r2SCAN run on Zr5Ge3 [P63/mcm], neutral Zr vacancy finished: E_f(VX) for the least electronegative element X = 2.49 eV, vacancy-induced change in total magnetic moment = 0.00 Bohr magnetons
r2SCAN run on rock-salt HfN [Fm-3m], neutral Hf vacancy (V_Hf) finished: E_f(VX) for the least electronegative element X = 1.25 eV, vacancy-induced change in total magnetic moment = 0.00 Bohr magnetons